Task: estimate the r²SCAN result for ordered Mg0.5Zn0.5Te0.125S0.125Se0.75 (No. 8) (remark: doubtful: it includes the strain energy of another functional's geometry).
Answer: formation energy referenced to the R3m phases of Mg2Zn2SSe3 and Mg2Zn2TeSe3 -0.843 meV atom⁻¹